DFT results

non-crystalline HfO2 with 6.7 surface OH groups per square nanometer, methoxo(methyl)bis(methylcyclopentadienyl)hafnium adsorbed on a full inhibitor layer of ethanol (bound by EtOH + OH* → C2H5O* + H2O; 5.9 per nm²), 1.19 nm² cell, gas at 10 Pa / transition-state theory on ωB97M-V//r²SCAN+rVV10 (remark: not checked against measurements; one patch of a glass that a learned potential made; with estimated vibrations) / log10 of the equilibrium fractional coverage by the intact molecule, ignoring reactions (250 °C): -6.0
amorphous SiO2 with 4.1 OH per nm², reaction O-H* + Mo(NMe2)4 → O-Mo(NMe2)3* + HNMe2 (Mo(NMe2)4 = tetrakis(dimethylamido)molybdenum) at a full inhibitor layer of bis(dimethylamino)dimethylsilane (bound by SiMe2(NMe2)2 + H* → SiC4H12N* + C2H7N; 2.1 per nm²), less one molecule per cell,, 1.45 nm² cell / r²SCAN+rVV10 (remark: not checked against measurements; one patch of a glass that a learned potential made; the reference layer relaxed to a lower form; the slab has a lower form) / transition-state energy (relative to the separated reactants): -0.26 eV / activation barrier (from the adsorbed state): 0.43 eV / reaction energy (from the separated reactants to the adsorbed products): -1.06 eV / reaction energy (from the separated reactants to the separated products): -0.60 eV
bare W(110), reaction [C2H5O]* + Mo(cht)(CO)3 → [C2H5O]Mo(cht)(CO)2* + CO (Mo(cht)(CO)3 = tricarbonyl(cycloheptatriene)molybdenum) at a full inhibitor layer of ethanol (bound by EtOH → C2H5O* + ½ H2; 6.7 per nm²), less one molecule per cell,, 1.48 nm² cell, gas at 10 Pa / transition-state theory on rev-vdW-DF2//r²SCAN+rVV10 (remark: not checked against measurements; from a constrained structure, not a true saddle; other bonds change too; the reference layer relaxed to a lower form; the top is only an upper limit; the top may be a constrained point on the way into the layer; with estimated vibrations) / log10 of the rate constant of the reaction from the adsorbed state in s⁻¹ (250 °C): -6.4
bare TiN(100) slab, reaction [C6H6N]* + Mo(CO)6 → [C6H6N]Mo(CO)5* + CO at a full inhibitor layer of aniline (bound by aniline → C6H6N* + ½ H2; 4.5 per nm²), less one molecule per cell,, 1.78 nm² cell / optB88-vdW//r²SCAN+rVV10 (remark: not checked against measurements) / transition-state energy (relative to the separated reactants): 0.76 eV / reaction energy (from the separated reactants to the adsorbed products): 0.33 eV / reaction energy (from the separated reactants to the separated products): 0.50 eV
bare copper(100), reaction MoCl5 → MoCl4* + Cl* at a full inhibitor layer of (dimethylamino)trimethylsilane (bound by SiMe3(NMe2) → SiC5H14N* + ½ H2; 2.0 per nm²), less one molecule per cell,, 1.01 nm² cell, gas at 10 Pa / transition-state theory on r²SCAN+rVV10 (remark: not checked against measurements; with estimated vibrations) / Arrhenius activation energy of the reaction from the adsorbed state (400 °C): 0.48 eV / log10 of the prefactor of the reaction from the adsorbed state in s⁻¹ (400 °C): 13.2 / log10 of the rate constant of the reaction from the adsorbed state in s⁻¹ (400 °C): 9.6 / log10 of the reverse rate constant in s⁻¹ (400 °C): 10.9 / log10 of the forward rate per site in s⁻¹, ignoring the reverse reaction (400 °C): 4.1
bare ruthenium(0001), reaction Co(CO)3(NO) → Co(CO)3* + NO*, 1.01 nm² cell / r²SCAN+rVV10 (remark: the saddle may be that of another motion) / Bader charge of the reacting Ru atom at the transition state: 0.17 e / Bader charge of the reacting Co atom at the transition state: 0.55 e / Bader charge of the reacting N atom at the transition state: -0.33 e